Calculated properties

According to r2SCAN+rVV10, amorphous B₅₈C₃₄H₈ (ρ = 2.696 g/cm³) (remark: a learned potential made the glass) has a tensile modulus of 428 GPa, an average coordination number of 4.92, an average bond length of 1.674 Å, a formation energy relative to the pure elements of 0.372 eV/atom and a hydrostatic pressure P of 16 GPa.
According to r2SCAN with HSE06's shift, amorphous 66.7SiO₂–26.7Y₂O₃–6.7Li₂O (mol%) (remark: a learned potential made the glass) has a theoretical Tauc gap of 6.37 eV and a n(633 nm) of 1.705.
According to r2SCAN+rVV10, amorphous Si₈₂N₁₈ (ρ = 2.454 g/cm³) (remark: a learned potential made the glass) has a tensile modulus of 133 GPa, an average coordination number of 3.80, an average bond length of 2.193 Å, a formation energy relative to the pure elements of -0.0826 eV/atom and a hydrostatic pressure P of -0.75 GPa.
At the r2SCAN+rVV10 level, amorphous 53SiO₂–30CaO–17SrO (mol%) (remark: a learned potential made the glass) shows a density (d) of 3.076 g/cm3, a tensile modulus of 70.2 GPa, an average coordination number of the cations of 5.12, an average bond length of 2.117 Å and a formation energy relative to the pure elements of -3.19 eV/atom.
At the r2SCAN+rVV10 level, amorphous 41.8In₂O₃–58.2SnO₂ (mol%) (remark: a learned potential made the glass) shows a density (d) of 6.749 g/cm3, a tensile modulus of 117 GPa, an average coordination number of the cations of 5.80, an average bond length of 2.129 Å and a formation energy relative to the pure elements of -1.77 eV/atom.
According to HSE06 hybrid DFT, amorphous Ge₃₁Sb₁₇Te₄₅.₂S₆.₈ (remark: a learned potential made the glass) has a theoretical band gap (tail states excluded) of 1.28 eV.
At the r2SCAN meta-GGA level, amorphous Hf₀.₈₆Y₀.₁₄O₁.₃₅₆N₀.₃₈₃ (remark: a learned potential made the glass) shows an ε(0) of 20.7.
According to r2SCAN with HSE06's shift, amorphous C₃₃H₂₈Si₂₇N₁₂ (ρ = 2.450 g/cm³) (remark: a learned potential made the glass; this method failed a lab check: refractive index) has a n(633 nm) of 2.336.